Calculated properties

[r2SCAN meta-GGA] BaAu₃Sb(100) slab (P4/nmm, tetragonal): vacuum work function = 3.68 eV
[r2SCAN meta-GGA] HfTiZnN(001) slab (Cmcm, orthorhombic): vacuum work function = 3.76 eV
[r2SCAN meta-GGA] ThRu₂Si₂(001) slab (I4/mmm, tetragonal): vacuum work function = 2.36 eV
[r2SCAN meta-GGA] MnFe6Al3 (P21/m), (010) surface: vacuum work function = 4.53 eV
[r2SCAN meta-GGA] SrZnSn₂(110) slab (Cmcm, orthorhombic): vacuum work function = 3.16 eV
[r2SCAN meta-GGA] Mn5Si3-type Zr₅Si₃(101̄2) slab: vacuum work function = 3.80 eV
[r2SCAN meta-GGA] FeCoB₂(120) slab (Pmn2₁, orthorhombic): vacuum work function = 5.11 eV
[r2SCAN meta-GGA] Zr₅Sn₃Si(213̄0) slab (P6₃/mcm, hexagonal): vacuum work function = 4.14 eV